{"compound": "Co5Ge", "space_group": "Amm2", "method": "HSE", "remark": "doubtful: this method may have relaxed the cell to another structure than the given one", "volume [Å³/atom]": 12.2}